Relaxed structures from a DFT study of these cases:
- interstitial N in NbC (Fm-3m)
- a neutral C vacancy in NbC (Fm-3m)
- N trapped at a vacancy of C in NbC (Fm-3m)
- a neutral Nb vacancy in NbC (Fm-3m)
- N trapped at a vacancy of Nb in NbC (Fm-3m)
- N migration by the interstitial mechanism in NbC (Fm-3m)

They can include metastable forms, forms that only their symmetry keeps from distorting, and reference structures, such as a clean host or a free molecule. Many lattices were held, and may come from another functional. Learned potentials proposed many of the starting structures, and made any amorphous part.

A supercell (64 C, 1 N and 64 Nb atoms), relaxed in r2SCAN:
129
Lattice="0 9.015 9.015 9.015 0 9.015 9.015 9.015 0" pbc="T T T"
Nb 4.485 4.485 0.027
Nb 6.739 6.739 0.009
C 2.091 2.09 2.093
C 4.569 4.569 2.24
C 6.761 6.761 2.255
Nb 9.002 6.765 2.274
Nb 6.766 9.002 2.274
C 8.996 8.996 2.251
N 2.848 2.848 2.847
Nb 4.486 0.027 4.484
Nb 0.027 4.486 4.484
Nb 4.536 4.535 4.537
C 6.766 4.51 4.51
C 4.51 6.766 4.51
Nb 6.769 6.768 4.497
C 9.013 6.757 4.513
Nb 11.266 6.77 4.522
C 6.757 9.012 4.513
Nb 9.024 9.023 4.534
C 11.262 9.01 4.507
Nb 6.77 11.266 4.522
C 9.011 11.261 4.507
C 4.569 2.24 4.569
C 2.24 4.569 4.569
Nb 11.207 11.206 4.685
Nb 6.739 0.008 6.738
Nb 0.009 6.739 6.738
Nb 9.03 6.742 6.742
Nb 6.742 9.03 6.742
C 6.761 2.254 6.762
Nb 9.002 2.272 6.768
C 4.51 4.51 6.766
Nb 6.769 4.496 6.77
C 9.013 4.512 6.758
Nb 11.266 4.521 6.769
C 2.254 6.761 6.762
Nb 4.496 6.768 6.77
C 6.764 6.764 6.765
C 11.272 6.757 6.758
Nb 13.511 6.766 6.768
Nb 2.273 9.002 6.767
C 4.512 9.012 6.758
C 9.009 9.008 6.771
Nb 11.299 8.986 6.794
C 13.527 9.009 6.762
Nb 4.521 11.266 6.769
C 6.758 11.272 6.758
Nb 8.987 11.298 6.794
C 11.271 11.271 6.802
Nb 13.547 11.257 6.78
Nb 6.767 13.511 6.768
C 9.01 13.527 6.762
Nb 11.256 13.547 6.78
Nb 6.766 2.272 9.002
C 8.996 2.251 8.997
C 6.757 4.512 9.013
Nb 9.025 4.531 9.027
C 11.261 4.506 9.012
Nb 6.743 6.743 9.03
Nb 2.272 6.765 9.002
C 4.513 6.757 9.013
C 9.008 6.771 9.009
Nb 11.298 6.793 8.987
C 13.527 6.762 9.01
C 2.251 8.996 8.997
Nb 4.532 9.024 9.027
C 6.771 9.008 9.009
Nb 8.999 9 8.997
C 11.269 9.021 9.021
Nb 13.54 9.03 9.032
C 15.773 9.009 9.009
C 4.507 11.261 9.011
Nb 6.793 11.297 8.987
C 9.021 11.268 9.021
Nb 11.261 11.261 9.012
C 13.521 11.266 9.023
C 6.762 13.527 9.01
Nb 9.031 13.539 9.032
C 11.267 13.521 9.023
Nb 13.511 13.511 9.013
C 9.009 15.773 9.009
Nb 11.208 4.688 11.208
Nb 4.687 11.206 11.208
Nb 17.911 11.214 11.214
Nb 11.214 17.911 11.214
Nb 6.77 4.521 11.265
C 9.011 4.506 11.262
Nb 4.522 6.769 11.265
C 6.758 6.757 11.272
Nb 8.986 6.793 11.299
C 11.271 6.803 11.272
Nb 13.548 6.781 11.256
C 4.507 9.01 11.262
Nb 6.794 8.986 11.299
C 9.021 9.021 11.269
Nb 11.261 9.012 11.26
C 13.521 9.023 11.267
C 6.803 11.271 11.271
Nb 9.012 11.261 11.26
C 11.27 11.269 11.27
Nb 13.54 11.266 11.268
C 15.743 11.271 11.271
Nb 6.781 13.547 11.256
C 9.023 13.521 11.267
Nb 11.267 13.54 11.268
C 13.524 13.524 11.275
C 11.271 15.742 11.271
Nb 6.767 6.766 13.511
C 9.01 6.761 13.527
Nb 11.257 6.781 13.547
C 6.762 9.009 13.527
Nb 9.031 9.03 13.542
C 11.267 9.023 13.521
Nb 13.511 9.015 13.509
Nb 6.782 11.257 13.547
C 9.023 11.266 13.521
Nb 11.267 11.266 13.541
C 13.524 11.275 13.524
Nb 9.014 13.511 13.509
C 11.275 13.524 13.524
Nb 13.518 13.517 13.52
C 15.771 13.524 13.525
C 13.524 15.77 13.525
C 11.271 11.271 15.743
C 9.009 9.009 15.773
C 13.525 13.524 15.771
C 15.776 15.775 15.776
Nb 11.215 11.214 17.911
Nb 18 18 17.998

A supercell (64 C, 1 N and 64 Nb atoms), relaxed in r2SCAN:
129
Lattice="0 9.015 9.015 9.015 0 9.015 9.015 9.015 0" pbc="T T T"
Nb 6.737 6.741 0.018
C 2.415 2.415 2.264
C 4.338 4.339 2.255
Nb 6.739 4.509 2.263
C 6.741 6.743 2.256
Nb 4.488 6.763 2.273
Nb 9.007 6.77 2.25
Nb 6.792 8.991 2.253
C 9.034 9.035 2.254
Nb 11.261 9.021 2.268
Nb 9.013 11.286 2.281
C 3.387 3.363 2.86
Nb 6.755 2.24 4.527
Nb 4.506 4.423 4.547
C 6.733 4.494 4.504
Nb 8.99 4.516 4.518
C 4.489 6.733 4.505
Nb 6.754 6.755 4.484
C 9.005 6.771 4.499
Nb 11.254 6.762 4.51
C 6.769 9.009 4.5
Nb 9.053 9.029 4.477
C 11.282 9.042 4.505
Nb 13.507 9.031 4.534
C 9.04 11.29 4.506
C 4.609 2.15 4.581
Nb 2.319 2.268 4.572
N 2.143 4.625 4.643
Nb 6.749 4.494 6.739
C 9.004 4.511 6.741
Nb 4.503 6.719 6.721
C 6.758 6.757 6.749
Nb 9.005 6.769 6.743
C 11.264 6.771 6.743
C 4.514 9.006 6.742
Nb 6.757 9.012 6.74
Nb 11.289 9.04 6.734
C 6.769 11.263 6.744
Nb 9.052 11.277 6.719
C 6.769 2.243 6.765
C 4.499 4.505 6.769
Nb 11.268 4.5 6.8
C 2.244 6.769 6.767
C 9.019 9.018 6.754
C 13.531 9.006 6.765
Nb 15.771 9.011 6.765
C 11.271 11.278 6.774
Nb 13.508 11.286 6.804
Nb 6.757 13.518 6.764
C 9.005 13.531 6.766
Nb 11.246 13.534 6.849
Nb 6.797 2.258 9.014
C 9.023 2.26 9.016
C 6.747 4.501 9.004
Nb 8.982 4.51 8.956
C 11.241 4.537 8.976
Nb 13.522 4.537 8.995
C 4.505 6.747 9.003
Nb 6.746 6.747 9.012
Nb 2.265 6.786 9.019
C 9 6.779 8.987
Nb 11.278 6.814 8.966
C 13.515 6.756 9.013
C 2.262 9.022 9.017
Nb 4.545 8.954 8.956
C 6.78 8.999 8.99
Nb 8.996 9.02 9.017
C 11.274 9.031 9.005
Nb 13.55 8.981 9.009
C 15.782 9.009 9.018
Nb 18.013 9.025 9.039
C 4.537 11.241 8.976
Nb 6.821 11.273 8.965
C 9.031 11.271 9.005
Nb 11.251 11.265 9.018
C 13.534 11.255 9.02
C 6.755 13.516 9.015
Nb 9.015 13.521 9.008
C 11.256 13.535 9.029
Nb 13.504 13.539 9.03
C 9.008 15.783 9.021
Nb 11.053 4.734 11.057
Nb 4.761 11.022 11.089
C 4.543 8.931 11.248
C 6.85 11.232 11.247
Nb 13.54 11.253 11.236
Nb 11.279 13.526 11.228
Nb 6.753 4.516 11.268
C 8.945 4.541 11.254
C 6.746 6.743 11.263
Nb 8.979 6.797 11.277
C 11.235 6.839 11.252
Nb 6.827 8.953 11.282
C 9.035 9.033 11.261
Nb 11.254 9.012 11.276
C 13.531 8.996 11.267
Nb 9.005 11.276 11.287
C 11.283 11.281 11.275
C 15.794 11.261 11.267
C 8.993 13.531 11.27
C 13.513 13.507 11.274
C 11.261 15.795 11.27
Nb 13.52 15.784 11.279
Nb 6.767 6.756 13.517
C 8.998 6.775 13.533
Nb 11.239 6.802 13.539
C 6.779 8.995 13.533
Nb 9.051 9.013 13.511
C 11.275 9.023 13.526
Nb 13.499 9.035 13.532
C 9.027 11.274 13.526
Nb 11.293 11.27 13.518
C 13.534 11.258 13.519
Nb 15.768 11.264 13.523
C 11.257 13.534 13.519
Nb 13.551 13.495 13.508
C 15.767 13.516 13.524
C 13.517 15.762 13.525
Nb 17.958 13.548 13.556
C 9.017 9.019 15.783
Nb 11.281 9.03 15.769
Nb 9.043 11.265 15.759
C 11.272 11.271 15.772
Nb 13.504 11.292 15.811
C 13.518 13.519 15.767
Nb 13.526 15.746 15.77
C 15.772 15.775 15.784
Nb 18.019 15.785 15.786
Nb 11.239 11.245 17.994

A supercell (64 C, 1 N and 64 Nb atoms), relaxed in r2SCAN:
129
Lattice="0 9.015 9.015 9.015 0 9.015 9.015 9.015 0" pbc="T T T"
Nb 4.534 4.541 0.018
C 4.591 4.595 2.13
Nb 6.784 9.024 2.24
C 2.301 2.286 2.285
Nb 6.771 4.508 2.272
C 6.761 6.761 2.25
C 9.022 9.02 2.261
C 3.099 3.086 3.086
Nb 4.327 4.321 4.321
Nb 4.534 0.019 4.54
Nb 6.772 2.273 4.507
C 6.688 4.487 4.487
Nb 9.047 4.53 4.528
C 4.486 6.709 4.492
Nb 6.733 6.716 4.51
C 8.998 6.751 4.503
Nb 11.265 6.786 4.501
C 6.753 9.004 4.503
Nb 8.977 8.962 4.497
C 11.259 8.99 4.526
C 9.008 11.264 4.523
C 4.591 2.131 4.595
N 2.146 4.678 4.678
Nb 11.183 11.109 4.689
C 4.486 4.492 6.709
Nb 6.733 4.511 6.715
Nb 4.508 6.71 6.709
C 4.508 9.004 6.75
C 6.761 2.251 6.76
C 8.998 4.503 6.751
Nb 11.265 4.501 6.786
C 2.248 6.773 6.772
C 6.754 6.752 6.752
Nb 8.997 6.762 6.76
C 11.265 6.753 6.752
Nb 2.262 9.03 6.769
Nb 6.75 8.993 6.764
C 9.005 9.002 6.767
Nb 11.287 8.99 6.792
C 13.529 8.999 6.77
Nb 15.769 8.995 6.774
C 6.759 11.262 6.753
Nb 9.02 11.268 6.768
C 11.255 11.256 6.826
Nb 13.508 11.289 6.791
C 9.003 13.525 6.773
Nb 11.253 13.536 6.838
Nb 6.784 2.24 9.023
C 9.022 2.262 9.019
C 6.753 4.504 9.004
Nb 8.977 4.496 8.963
C 11.259 4.526 8.989
Nb 2.262 6.769 9.029
C 4.508 6.75 9.004
Nb 6.75 6.764 8.993
C 9.005 6.768 9.002
Nb 11.287 6.792 8.989
C 13.53 6.771 8.998
Nb 15.769 6.775 8.995
C 2.262 9.02 9.02
Nb 4.524 8.959 8.959
C 6.771 9.004 9.003
Nb 9.006 9.024 9.022
C 11.274 9.022 9.021
Nb 13.537 8.998 8.999
C 15.781 9.014 9.014
Nb 18.025 9.034 9.031
C 4.529 11.255 8.985
Nb 6.799 11.261 8.994
C 9.023 11.271 9.02
Nb 11.255 11.267 9.022
C 13.533 11.269 9.018
C 6.772 13.526 8.997
Nb 9.015 13.51 9.001
C 11.271 13.53 9.028
C 9.013 15.781 9.017
Nb 13.525 13.546 9.059
Nb 11.184 4.689 11.108
Nb 4.71 11.146 11.146
Nb 11.268 13.534 11.243
C 9.008 4.523 11.264
C 6.759 6.754 11.261
Nb 9.02 6.768 11.268
C 11.256 6.826 11.255
Nb 13.508 6.792 11.288
C 4.529 8.985 11.255
Nb 6.799 8.995 11.26
C 9.023 9.02 11.27
Nb 11.255 9.023 11.266
C 13.532 9.018 11.268
C 6.836 11.252 11.251
Nb 9.01 11.275 11.274
C 11.281 11.279 11.279
Nb 13.55 11.252 11.252
C 15.779 11.267 11.266
Nb 17.979 11.272 11.271
C 9.015 13.53 11.271
C 13.53 13.524 11.262
Nb 15.792 13.513 11.283
Nb 9.032 15.776 11.258
C 11.269 15.776 11.27
Nb 13.509 15.796 11.288
Nb 11.249 17.981 11.255
C 9.003 6.774 13.524
Nb 11.254 6.839 13.535
C 6.772 8.997 13.525
Nb 9.015 9 13.511
C 11.271 9.029 13.529
Nb 13.526 9.06 13.544
Nb 11.268 11.244 13.533
C 9.015 11.271 13.53
C 13.53 11.263 13.524
Nb 15.792 11.284 13.513
C 11.264 13.525 13.524
Nb 13.527 13.481 13.481
C 15.77 13.516 13.516
Nb 15.78 15.749 13.536
C 13.52 15.756 13.516
Nb 17.992 13.562 13.559
Nb 15.78 13.537 15.748
Nb 13.534 15.744 15.743
C 9.013 9.018 15.78
Nb 9.032 11.258 15.776
C 11.269 11.271 15.776
Nb 13.509 11.289 15.795
C 13.52 13.517 15.756
C 15.775 15.776 15.776
Nb 18.015 15.788 15.787
Nb 11.249 11.256 17.981

A supercell (63 C, 1 N and 64 Nb atoms), relaxed in r2SCAN:
128
Lattice="0 9.015 9.015 9.015 0 9.015 9.015 9.015 0" pbc="T T T"
Nb 0.018 0.017 0.017
Nb 4.511 4.511 0.018
N 2.252 2.253 2.254
C 4.502 4.502 2.254
C 6.761 6.761 2.254
C 9.02 9.02 2.255
Nb 4.511 0.018 4.511
C 4.501 2.252 4.502
Nb 0.018 4.511 4.511
C 2.252 4.502 4.502
Nb 4.489 4.489 4.491
C 6.762 4.508 4.509
Nb 9.03 4.516 4.516
Nb 6.747 6.746 4.527
C 4.508 6.762 4.508
C 9.014 6.76 4.509
Nb 4.516 9.029 4.516
C 6.76 9.013 4.509
Nb 9.011 9.011 4.49
C 11.268 9.018 4.504
C 9.018 11.268 4.503
Nb 11.255 11.255 4.573
Nb 6.747 4.526 6.747
Nb 4.526 6.747 6.748
Nb 11.255 9.034 6.745
Nb 9.034 11.254 6.746
C 6.761 2.253 6.762
C 4.508 4.508 6.763
C 9.013 4.508 6.761
C 2.253 6.761 6.761
C 6.762 6.762 6.762
Nb 8.997 6.776 6.775
C 11.268 6.761 6.761
C 4.508 9.013 6.761
Nb 6.775 8.997 6.776
C 9.014 9.014 6.762
C 13.523 9.013 6.762
C 6.761 11.268 6.761
C 11.269 11.269 6.761
Nb 13.505 11.283 6.769
C 9.013 13.523 6.762
Nb 11.283 13.504 6.77
C 9.02 2.254 9.021
Nb 4.516 4.516 9.029
C 6.76 4.508 9.014
Nb 9.01 4.489 9.012
C 11.268 4.503 9.018
Nb 11.255 6.744 9.034
C 4.508 6.76 9.014
Nb 6.776 6.775 8.998
C 9.014 6.762 9.015
C 13.523 6.761 9.014
C 2.255 9.02 9.02
Nb 4.489 9.011 9.012
C 6.762 9.014 9.015
Nb 9.03 9.03 9.03
C 11.269 9.014 9.015
Nb 13.507 9.005 9.007
C 15.774 9.014 9.014
C 4.503 11.269 9.019
Nb 6.744 11.256 9.034
C 9.014 11.269 9.015
Nb 11.28 11.279 8.98
C 13.522 11.268 9.015
Nb 15.767 11.254 9.032
C 6.761 13.523 9.014
Nb 9.005 13.507 9.007
C 11.268 13.522 9.015
C 9.014 15.774 9.014
Nb 11.253 15.768 9.033
C 9.018 4.504 11.269
Nb 11.256 4.572 11.256
Nb 9.033 6.745 11.256
C 6.761 6.761 11.269
C 11.269 6.761 11.27
Nb 13.505 6.77 11.284
C 4.504 9.018 11.269
Nb 6.745 9.034 11.256
C 9.014 9.014 11.27
Nb 11.279 8.979 11.28
C 13.523 9.014 11.269
Nb 15.768 9.032 11.254
Nb 4.572 11.254 11.256
C 6.761 11.269 11.27
Nb 8.979 11.279 11.279
C 11.268 11.268 11.269
Nb 13.558 11.257 11.259
C 15.776 11.267 11.268
Nb 17.964 11.282 11.282
Nb 6.769 13.505 11.284
C 9.014 13.522 11.269
C 13.523 13.523 11.268
Nb 15.792 13.503 11.282
Nb 11.258 13.557 11.258
Nb 9.032 15.768 11.255
C 11.267 15.776 11.268
Nb 13.503 15.793 11.282
Nb 11.282 17.964 11.283
C 9.013 6.761 13.524
Nb 11.284 6.768 13.505
C 6.761 9.013 13.524
Nb 9.006 9.005 13.509
C 11.268 9.014 13.523
Nb 6.769 11.283 13.505
C 9.014 11.268 13.523
C 13.523 11.268 13.523
Nb 15.793 11.282 13.503
C 11.268 13.523 13.523
Nb 13.506 13.507 13.508
C 15.775 13.523 13.523
Nb 11.282 15.792 13.503
C 13.523 15.775 13.523
Nb 15.761 15.761 13.541
Nb 11.257 11.258 13.558
C 9.014 9.014 15.775
Nb 11.254 9.032 15.768
Nb 9.032 11.253 15.769
C 11.267 11.267 15.777
Nb 13.503 11.282 15.792
Nb 11.281 13.503 15.793
C 13.523 13.523 15.776
Nb 15.762 13.54 15.762
Nb 13.539 15.761 15.762
C 15.775 15.775 15.776
Nb 18.011 15.791 15.79
Nb 15.79 18.01 15.791
Nb 11.282 11.281 17.964
Nb 15.791 15.789 18.011

A supercell (64 C, 1 N and 63 Nb atoms), relaxed in r2SCAN:
128
Lattice="0 9.015 9.015 9.015 0 9.015 9.015 9.015 0" pbc="T T T"
N 0.763 0.764 0.013
Nb 4.556 4.557 0.005
C 2.24 2.242 2.234
Nb 9.017 6.807 2.209
C 4.514 4.515 2.256
C 6.765 6.766 2.256
C 8.997 8.998 2.375
Nb 11.238 8.995 2.392
Nb 8.994 11.239 2.392
C 4.507 2.259 4.511
C 2.258 4.508 4.511
Nb 4.505 4.507 4.508
C 6.761 4.511 4.51
Nb 9.022 4.527 4.513
Nb 6.744 6.746 4.543
C 4.51 6.762 4.51
C 9.011 6.759 4.518
Nb 4.527 9.022 4.513
C 6.758 9.011 4.518
C 11.266 9.018 4.53
C 9.017 11.267 4.53
Nb 11.276 11.278 4.534
Nb 8.986 8.988 4.578
Nb 13.521 6.781 6.75
Nb 11.261 9.017 6.72
Nb 9.015 11.262 6.72
Nb 6.78 13.522 6.749
C 6.768 2.247 6.76
C 4.51 4.511 6.765
Nb 6.78 4.492 6.756
C 9.021 4.495 6.767
Nb 11.26 4.501 6.784
Nb 9.026 6.744 6.786
C 2.246 6.769 6.76
Nb 4.491 6.781 6.757
C 6.752 6.753 6.761
C 11.274 6.755 6.758
C 4.494 9.022 6.767
Nb 6.743 9.027 6.786
C 9.003 9.004 6.79
C 13.531 9.018 6.765
Nb 4.5 11.261 6.784
C 6.754 11.275 6.758
C 11.275 11.276 6.767
Nb 13.536 11.255 6.792
C 9.017 13.532 6.765
Nb 11.254 13.537 6.793
C 9.05 1.839 9.014
Nb 4.544 4.545 9.023
C 6.783 4.49 9.017
C 11.286 4.524 9.015
Nb 9.002 4.568 9.01
C 9.009 6.731 9.016
Nb 11.264 6.738 9.035
C 4.49 6.783 9.017
Nb 6.751 6.751 8.992
C 13.526 6.77 9.016
Nb 4.567 9.003 9.01
C 6.73 9.01 9.016
Nb 9.019 9.02 9.013
C 11.248 9.014 9.016
Nb 13.457 9.001 9.011
C 15.735 9.012 9.014
C 1.836 9.051 9.013
C 9.013 11.249 9.016
Nb 15.755 11.206 9.03
C 4.523 11.287 9.015
Nb 6.737 11.266 9.035
Nb 11.277 11.278 9.001
C 13.521 11.269 9.014
C 6.769 13.527 9.016
Nb 9 13.458 9.011
C 11.268 13.522 9.014
C 9.011 15.736 9.014
Nb 11.204 15.757 9.03
Nb 11.253 4.507 11.244
Nb 9.034 6.752 11.243
Nb 6.751 9.036 11.243
C 9.002 9.003 11.239
Nb 15.82 9.018 11.223
Nb 13.543 11.247 11.24
Nb 4.506 11.254 11.244
Nb 11.247 13.544 11.239
C 9.019 4.492 11.263
C 6.75 6.751 11.271
C 11.275 6.757 11.271
Nb 13.513 6.784 11.282
C 4.491 9.02 11.263
Nb 11.265 9.013 11.31
C 13.531 9.018 11.267
C 6.756 11.276 11.271
Nb 9.013 11.266 11.31
C 11.276 11.277 11.262
C 15.781 11.259 11.271
Nb 6.784 13.514 11.282
C 9.017 13.532 11.267
C 13.526 13.527 11.264
Nb 15.804 13.495 11.274
C 11.258 15.782 11.271
Nb 13.494 15.806 11.273
Nb 8.995 8.997 13.449
Nb 9.022 4.531 13.528
C 9.009 6.759 13.513
Nb 11.282 6.755 13.498
Nb 4.531 9.022 13.528
C 6.758 9.011 13.513
C 11.264 9.018 13.5
Nb 6.755 11.282 13.498
C 9.017 11.265 13.5
Nb 11.277 11.279 13.536
C 13.523 11.274 13.518
Nb 15.771 11.283 13.508
C 11.273 13.524 13.518
Nb 13.521 13.524 13.511
C 15.776 13.525 13.52
Nb 11.283 15.771 13.508
C 13.524 15.777 13.52
Nb 15.76 15.762 13.534
Nb 11.246 8.999 15.64
Nb 8.997 11.247 15.64
C 8.998 8.999 15.657
Nb 9.013 6.814 15.825
Nb 6.812 9.014 15.826
C 11.254 11.255 15.795
C 13.529 13.53 15.773
C 15.785 15.786 15.778
Nb 11.391 11.392 18.009
Nb 15.848 15.849 18.013

A supercell (64 C, 1 N and 63 Nb atoms), relaxed in r2SCAN:
128
Lattice="0 9.015 9.015 9.015 0 9.015 9.015 9.015 0" pbc="T T T"
Nb 2.171 2.184 0.015
Nb 2.172 0.014 2.184
Nb 0.002 2.24 2.241
C 2.241 2.248 2.249
C 6.769 6.772 2.241
Nb 2.268 4.492 2.27
C 4.502 4.506 2.253
Nb 6.742 4.516 2.256
C 9.027 9.015 2.342
Nb 6.83 9.007 2.407
Nb 2.268 2.269 4.493
C 4.502 2.252 4.507
Nb 6.742 2.255 4.517
C 2.249 4.508 4.509
Nb 4.536 4.493 4.494
C 6.761 4.506 4.507
Nb 8.979 4.526 4.526
Nb 2.247 6.746 4.515
C 4.501 6.762 4.51
Nb 6.765 6.762 4.502
C 9.016 6.758 4.51
C 6.753 9.014 4.527
C 11.266 9.013 4.51
Nb 13.453 9.03 4.506
C 9.015 11.271 4.511
Nb 9.058 8.992 4.565
Nb 2.247 4.514 6.747
Nb 6.768 9.018 6.711
C 13.52 9.014 6.749
C 6.769 2.24 6.773
C 4.501 4.509 6.762
Nb 6.765 4.501 6.763
C 9.016 4.509 6.758
C 2.247 6.763 6.763
Nb 4.523 6.763 6.764
C 6.751 6.76 6.76
Nb 8.987 6.774 6.775
C 11.275 6.757 6.758
Nb 2.179 9.009 6.832
C 4.492 9.014 6.768
C 9.015 9.019 6.781
Nb 11.258 9.006 6.798
Nb 4.493 11.264 6.774
C 6.752 11.271 6.76
Nb 9.014 11.254 6.765
C 11.274 11.271 6.758
Nb 13.527 11.267 6.773
Nb 6.764 13.517 6.761
C 9.019 13.519 6.76
C 9.027 2.342 9.016
Nb 6.831 2.406 9.007
C 6.753 4.527 9.015
C 11.266 4.51 9.014
Nb 13.453 4.505 9.03
Nb 9.058 4.565 8.993
Nb 6.768 6.711 9.019
C 13.52 6.748 9.015
Nb 2.179 6.831 9.01
C 4.492 6.767 9.014
C 9.015 6.78 9.02
Nb 11.258 6.797 9.007
C 2.277 9.016 9.017
Nb 4.585 9.006 9.007
C 6.762 9.015 9.016
Nb 8.971 9.018 9.019
C 11.242 9.014 9.014
Nb 13.478 9.007 9.008
C 15.629 9.014 9.015
N 16.858 9.05 9.047
Nb 11.263 11.233 9.032
C 4.498 11.263 9.012
Nb 6.772 11.319 9.007
C 9.016 11.251 9.017
C 13.52 11.279 9.012
C 6.751 13.502 9.016
Nb 9.065 13.462 8.998
C 11.266 13.521 9.014
Nb 13.462 13.534 9.026
Nb 6.822 15.614 9.018
C 9.017 15.699 9.018
Nb 11.263 9.031 11.233
Nb 9.021 15.786 11.239
C 9.015 4.511 11.272
Nb 4.493 6.773 11.265
C 6.752 6.759 11.272
Nb 9.014 6.765 11.254
C 11.274 6.757 11.271
Nb 13.527 6.772 11.268
C 4.497 9.011 11.263
Nb 6.772 9.006 11.32
C 9.016 9.016 11.251
C 13.52 9.011 11.28
Nb 4.504 11.255 11.256
C 6.757 11.271 11.271
Nb 9.005 11.266 11.267
C 11.273 11.27 11.271
Nb 13.533 11.257 11.258
C 15.787 11.256 11.257
C 9.014 13.519 11.27
Nb 11.283 13.501 11.284
C 13.518 13.525 11.267
Nb 15.757 13.529 11.266
C 11.26 15.777 11.266
Nb 6.764 6.76 13.518
C 9.019 6.76 13.519
C 6.751 9.015 13.503
Nb 9.065 8.998 13.463
C 11.266 9.013 13.521
Nb 13.462 9.025 13.534
C 9.014 11.269 13.519
Nb 11.284 11.283 13.501
C 13.518 11.267 13.525
Nb 15.757 11.266 13.53
C 11.264 13.522 13.523
Nb 13.551 13.506 13.507
C 15.774 13.52 13.521
Nb 17.991 13.541 13.542
Nb 11.263 15.76 13.531
C 13.516 15.776 13.52
Nb 6.822 9.018 15.615
C 9.018 9.017 15.699
Nb 9.021 11.239 15.786
C 11.26 11.265 15.778
Nb 11.263 13.531 15.761
C 13.516 13.519 15.777
Nb 13.551 15.775 15.776
C 15.78 15.79 15.79
Nb 18.011 15.805 15.806

A supercell (64 C, 1 N and 63 Nb atoms), relaxed in r2SCAN:
128
Lattice="0 9.015 9.015 9.015 0 9.015 9.015 9.015 0" pbc="T T T"
Nb 2.175 2.192 0.019
Nb 4.449 4.463 0.029
N 7.876 8.388 0.631
Nb 8.897 7.023 1.999
Nb 0.018 2.232 2.231
C 2.248 2.26 2.255
Nb 4.495 2.263 2.252
Nb 2.237 4.506 2.277
C 4.501 4.506 2.25
C 6.713 6.732 2.283
Nb 4.537 6.75 2.265
Nb 6.73 9.067 2.376
C 9.097 9.142 2.466
Nb 2.288 2.274 4.499
C 4.508 2.253 4.513
Nb 6.732 2.255 4.53
C 2.251 4.508 4.509
Nb 4.527 4.521 4.486
C 6.764 4.514 4.503
Nb 8.988 4.515 4.51
C 4.498 6.763 4.51
Nb 6.798 6.768 4.512
C 9.002 6.774 4.456
Nb 11.211 6.755 4.492
Nb 4.451 8.997 4.549
C 6.746 9.024 4.542
C 11.274 9.019 4.524
Nb 13.476 9.003 4.538
Nb 6.731 11.265 4.541
C 9.014 11.28 4.531
Nb 9.06 9.026 4.588
Nb 2.259 4.505 6.735
Nb 6.767 9.02 6.747
C 6.768 2.255 6.759
C 4.507 4.505 6.763
Nb 6.761 4.498 6.768
C 9.013 4.507 6.758
Nb 0.004 6.782 6.786
C 2.252 6.756 6.754
Nb 4.512 6.771 6.759
C 6.755 6.757 6.76
Nb 9.014 6.764 6.807
C 11.268 6.753 6.751
Nb 2.182 9.008 6.832
C 4.492 9.012 6.769
C 9.024 9.012 6.796
Nb 11.28 9.002 6.804
C 13.538 9.007 6.775
Nb 13.539 11.249 6.774
Nb 4.505 11.256 6.767
C 6.755 11.268 6.764
Nb 9.006 11.255 6.781
C 11.28 11.268 6.764
Nb 6.756 13.501 6.773
C 9.019 13.501 6.752
C 9.095 15.57 8.897
Nb 6.809 2.345 8.989
C 9.006 2.288 9.027
C 6.763 4.52 9.018
C 11.259 4.504 9.012
Nb 9.038 4.554 8.997
Nb 6.746 6.728 9.018
C 13.518 6.742 9.008
Nb 2.242 6.818 9
C 4.5 6.759 9.015
C 9.023 6.77 9.02
Nb 11.296 6.781 9.007
C 2.289 9.013 9.023
Nb 4.587 9.042 8.988
C 6.775 9.005 9.027
Nb 8.976 9.012 9.025
C 11.305 9.002 9.027
Nb 13.538 9.026 9.009
C 15.982 9.034 9
C 9.025 11.237 9.023
Nb 11.275 11.234 9.04
C 4.498 11.262 9.018
Nb 6.776 11.279 8.999
C 13.538 11.255 9.023
Nb 9.061 13.444 9.001
C 6.744 13.49 9.008
C 11.274 13.509 9.01
Nb 13.485 13.491 9.033
Nb 6.728 15.66 8.968
Nb 8.989 6.79 11.244
Nb 2.237 9.039 11.211
Nb 11.295 9.023 11.246
C 11.21 15.799 11.247
Nb 6.765 4.509 11.259
C 9.011 4.528 11.27
C 6.75 6.763 11.27
C 11.267 6.762 11.27
C 4.502 9.015 11.272
Nb 6.752 9.019 11.306
C 9.023 9.014 11.262
C 13.518 9.02 11.286
Nb 9.024 11.224 11.267
C 6.76 11.273 11.276
C 11.266 11.279 11.277
Nb 13.498 11.295 11.274
C 15.778 11.282 11.277
Nb 6.778 13.518 11.259
Nb 11.233 13.528 11.284
C 13.511 13.531 11.265
C 9.002 13.57 11.256
Nb 13.535 15.767 11.275
Nb 11.236 6.746 13.531
Nb 6.784 6.765 13.516
C 9.013 6.763 13.505
C 6.762 9.015 13.511
Nb 9.045 9.021 13.481
C 11.258 9.016 13.53
C 9.01 11.27 13.52
Nb 11.285 11.282 13.5
C 13.512 11.273 13.53
C 11.256 13.528 13.518
Nb 13.54 13.537 13.499
C 15.771 13.522 13.522
Nb 18.003 13.522 13.535
C 13.51 15.779 13.514
Nb 6.801 9.029 15.684
C 9.005 9.007 15.744
Nb 13.512 15.781 15.749
Nb 9.014 11.233 15.809
C 11.256 11.264 15.78
Nb 11.262 13.531 15.752
C 13.509 13.515 15.773
C 15.774 15.768 15.766
